Computed values

Crystal	Case	Functional	Remark	Energy of the segregated solute minus that of the solute on a substitutional site in bulk Si [eV]
As substituting for Si at the Σ13 (510)[001] symmetric tilt grain boundary in diamond-cubic Si	substituting for Si 0.3 Å from the boundary plane, charge 0, one solute atom per 1.51 nm²	DFT (r2SCAN)	not checked against measurements; a carrier is delocalized, so it depends on the cell's size	-0.09